Task: estimate the RPBE//rev-vdW-DF2 result for NH2-covered Si/Ti-terminated Ti5Si3(0001) (slab cell with a surface area of 1.44 nm²) (remark: not checked against measurements; the surface itself rearranges).
Answer: mean formation energy per adsorbate (14.6 per nm², against NH3(g) and H2(g)) 0.34 eV

Q: What does r²SCAN+rVV10//rev-vdW-DF2 give for an adlayer of dmap on Al/Cu-terminated η2-CuAl(001) (axes b < c < a) (1.23 nm² cell, dmap: 1-dimethylamino-2-propoxide) (remark: not checked against measurements; may be far too high, as forms that rebuild the surface were set aside)?
A: The mean formation energy per adsorbate (4.1 per nm², against CH4(g), H2O(g), NH3(g) and H2(g)) is 3.68 eV.

Q: What does optB88-vdW//rev-vdW-DF2 give for an adlayer of MeCp on Ir(100) (1.19 nm² cell) (remark: not checked against measurements)?
A: The mean formation energy per adsorbate (0.8 per nm², against CH4(g) and H2(g)) is 3.42 eV, the mean formation energy per adsorbate (1.7 per nm², against CH4(g) and H2(g)) is 3.46 eV, the mean formation energy per adsorbate (2.5 per nm², against CH4(g) and H2(g)) is 3.69 eV and the mean formation energy per adsorbate (3.4 per nm², against CH4(g) and H2(g)) is 4.01 eV.

Task: estimate the r²SCAN+rVV10//rev-vdW-DF2 result for an adlayer of CH3C on Al-terminated NiAl(100) (1.0 nm² cell) (remark: not checked against measurements).
Answer: mean formation energy per adsorbate (1.0 per nm², against CH4(g) and H2(g)) 1.60 eV, mean formation energy per adsorbate (2.0 per nm², against CH4(g) and H2(g)) 1.63 eV, mean formation energy per adsorbate (3.0 per nm², against CH4(g) and H2(g)) 1.78 eV, mean formation energy per adsorbate (4.0 per nm², against CH4(g) and H2(g)) 2.01 eV, mean formation energy per adsorbate (5.0 per nm², against CH4(g) and H2(g)) 2.13 eV and mean formation energy per adsorbate (6.0 per nm², against CH4(g) and H2(g)) 2.19 eV

Q: What does r²SCAN+rVV10//rev-vdW-DF2 give for an adlayer of ZrCp on Al-terminated D023-ZrAl3(110) (slab cell with a surface area of 2.45 nm²) (remark: not checked against measurements; a forced packing, past saturation)?
A: The mean formation energy per adsorbate (4.9 per nm², against Zr(s), CH4(g) and H2(g)) is 5.11 eV.